Simulation summary

Q: What does r²SCAN give for HfGe2O6 (space group No. 15) (no spin)?
A: The V/N is 14 Å³ per atom.

Q: What does r²SCAN+rVV10 give for BiScO3 (space group No. 15)?
A: The κph,a (300 K, r2SCAN BTE) is 2.50 W/(m·K), the κ_lat,b (300 K, BTE, r2SCAN) is 2.23 W/(m·K), the r2SCAN BTE lattice thermal conductivity along c at room temperature is 2.20 W/(m·K), the r2SCAN BTE mean free path Λ50 at 50% thermal conductivity accumulation at room temperature is 8.5 nm, the isotopically pure average lattice thermal conductivity at room temperature (r2SCAN, BTE) is 2.36 W/(m·K) and the 4-phonon to total scattering rate ratio for heat-carrying modes (phonon BTE, r2SCAN, 300 K) is 19.2 %.

Q: What does Ziman's formula (on r²SCAN's electron-phonon coupling, with PBEsol's spin-orbit correction) give for HfZrMo4 (space group F-43m)?
A: The d ln ρe-ph/dT at room temperature (r2SCAN, SOC-corrected where applicable) is 0.371 % per K.

Q: What does r²SCAN give for Fe5Ni (space group No. 65)?
A: The formation energy from the elements is 0.0 eV/atom.